Simulation summary

Cs3At2IBr3Cl3 (Cm), on the lattice of Fr3At2IBr3Cl3 by HSE06 → theoretical direct gap E_g,dir 2.995 eV